With LAK on r2SCAN geometries, we obtain for an O atom (bonded to 1 In, 1 Ga and 1 Zn; 3.81 Å from the defect) at an O vacancy holding one H (charge -1; as H on metal; the missing O was bonded to 1 In and 3 Zn; nearest metals In at 1.4 Å, Zn at 2.2 Å, Zn at 2.4 Å, Zn at 3.0 Å and In at 3.2 Å) in amorphous InGaZnO4 (remark: such values missed their lab check; a learned potential made the glass; metals trap two of the electrons, and in HSE06 such forms are almost never as stable as charge +1; includes a lasting rearrangement of the glass; the sign means little, as η is near 1) a nuclear quadrupole coupling constant C_Q of ¹⁷O of -3.87 MHz.